Calculated properties

* CaRuB (space group P4/nmm), neutral Ru interstitial, 24-atom cell: r2SCAN displacement d_max of the most displaced host atom 0.135 Å
* (101̄0)-oriented Ti₂SnO₆ surface (space group P3̄1m, trigonal), 13.0 Å slab: r2SCAN electron affinity χ 4.7 eV
* Tl₂MnBr₆ (space group Fm3̄m, cubic): GAM max. atomic spin moment ms 3.367 μ_B
* Sr3Al2SnGe (space group Imm2), (100) surface, 10.8 Å film: v2-sregTM WF 3.5 eV
* CoAg (space group P6̄m2, hexagonal), Cd replacing Ag (next to 9 Ag and 3 Co), 1/27 substitution: PBEsol a 2.696 Å, c 13.08 Å, average of the 12 shortest interatomic distances from the doping site 2.779 Å, change in cell volume per atom 0.312 %
* (110)-oriented CoPt₂ surface (space group I4/mmm, tetragonal), 3.8 Å slab: HSE06 density of states within about 0.2 eV of the Fermi energy 0.387 states/eV per atom, DOS spin polarization near EF -25.47 %, max. atomic spin moment ms 2.574 μ_B
* Ca₅Se₄Te (space group I4/m, tetragonal): PET-MAD-S 1.6 (machine-learned potential) ΔHf -2.2 eV atom⁻¹
* (112̄0)-oriented ScZrSnC surface (space group P6₃mc, hexagonal), 5.0 Å slab: GAM WF 3.2 eV
* Y₆CoBr₁₀ (space group P1̄, triclinic): optB88-vdW (remark: doubtful: it includes the strain energy of another functional's geometry) ΔHf -2.0 eV atom⁻¹
* (110)-oriented CoAgCu surface (space group C2/m, monoclinic), 10.1 Å slab: vdW-DF2 (remark: doubtful: it includes the strain energy of another functional's geometry) γ_surf 0.9 J/m2
* Fe₇InC₂ (space group Fm3̄m, cubic): r2SCAN net spin moment 1.8 μ_B/atom
* (112̄0)-oriented Rb₄SSe surface (space group R3̄m, rhombohedral), 11.0 Å slab: HSE06 IP 3.8 eV
* Sc₂Au₂Zn₃, (100)-oriented film, film thickness ~9 Å, plane indexed on the ordered lattice, Pt replacing the outermost Au atoms: vdW-DF-C09 WF 3.3 eV
* A15 Nb₃Pt, Sr replacing Nb, 1/24 substitution: r2SCAN density of states within about 0.4 eV of the Fermi energy 0.921 states/eV per atom
* Ca₂SiGeO₆ (space group Fm3̄m, cubic): MACE-MPA-0 (machine-learned potential) volume per atom 10 A^3/atom
* MgRhIn₂ (space group Cmcm, orthorhombic), neutral vacancy on the In sublattice, supercell size: 24 atoms: BEEF-vdW density of states within about 0.4 eV of the Fermi energy 0.403 states/eV per atom
* Fe3Al2Ge (space group P63/mmc), Cu substituting for Fe, 1 in 18: r2SCAN substitution energy E_sub 0.4 eV
* Sc₄Pt₂NiZn (space group R3̄m, rhombohedral), Ta replacing Sc (14-fold site), 1/16 substitution: r2SCAN+SOC density of states within about 0.4 eV of the Fermi energy 0.622 states/eV per atom
* CaPtPdIn (space group F-43m): HSE06 density of states within about 0.4 eV of the Fermi energy 0.382 states/eV per atom
* Zr₄Zn₂S (space group C2/m, monoclinic): PBEsol density of states within about 0.2 eV of the Fermi energy 0.827 states/eV per atom, GH 53.87 GPa, modulus of elasticity (Hill average) 140.7 GPa, νH 0.306, longitudinal acoustic velocity (polycrystalline average) 5.380 km/s, transverse wave speed cT in a polycrystalline solid 2.844 km/s
* (101)-oriented YSc₂Ir₃ surface (space group P4/mmm, tetragonal), 12.3 Å slab: LDA (remark: doubtful: it includes the strain energy of another functional's geometry) γ_surf 2.6 J/m2
* (112̄0)-oriented TiNbMo₄Ru₂ surface (space group R3̄m, rhombohedral), 6.6 Å slab: HSE06 calculated band gap 0.0 eV
* (110)-oriented Y₃PdAg₂ surface (space group P4/mmm, tetragonal), 7.5 Å slab: r2SCAN+SOC WF 3.3 eV
* (100)-oriented Cu₇Al₃ surface (space group C2/m, monoclinic), 12.8 Å slab: r2SCAN+D4 density of states within about 0.2 eV of the Fermi energy 0.341 states/eV per atom
* Mg₂Si (space group P6̄2m, hexagonal), Al replacing Si (site 2 of 2), 1/18 substitution: PBEsol substitution energy E_sub 0.6 eV
* Mn₂FeC₆N₆ (space group P3̄1m, trigonal), neutral vacancy on the N sublattice, 30-site supercell, all Δμ = 0 relative to the elemental phases: r2SCAN (remark: doubtful: it includes the strain energy of another functional's geometry) formation energy 4.8 eV
* Ti₂BN (space group Cmcm, orthorhombic): r2SCAN a 3.136 Å, lattice parameter b 17.11 Å, c 3.010 Å
* CdHg₂SeTe₂ (space group Imm2, orthorhombic), neutral native Te interstitial, supercell size: 30 atoms: HSE06 calculated widest band gap in the vicinity of the Fermi level 0.573 eV, calculated E_gap (HOMO-LUMO) 0.573 eV
* NbCrP (space group P31m, trigonal), Cl replacing P (next to 6 Cr and 3 Nb), 1/9 substitution: PBEsol density of states within about 0.4 eV of the Fermi energy 0.772 states/eV per atom, net magnetic moment of the simulation cell (spin only) 0.000 μ_B, max. atomic spin moment ms 0.000 μ_B
* CdGa₂SiO₆ (space group P3̄m1, trigonal), neutral vacancy on the Cd sublattice, 40-site supercell, all Δμ = 0 relative to the elemental phases: HSE06 (remark: doubtful: it includes the strain energy of another functional's geometry) formation energy 5.2 eV
* Hf₃AuCu₂Zn₃ (space group P31m, trigonal): PBEsol density of states within about 0.4 eV of the Fermi energy 0.600 states/eV per atom
* (110)-oriented Rh₄Co surface (space group I4/m, tetragonal), 4.2 Å slab: vdW-DF-C09 net spin moment 0.9 μ_B/atom